* Tb(SH)₃ (space group #176): HSE06 (remark: 4f moments left out) magnetization M 0.00 Bohr magnetons per atom
* Zn3Be10S13 (space group P63): r²SCAN magnetization M 0.00 Bohr magnetons per atom
* VW (space group Pm-3m): PBEsol magnetization M 0.00 Bohr magnetons per atom
* Li₁₃Zn₄N₇ (space group #160): r²SCAN magnetization M 0.00 Bohr magnetons per atom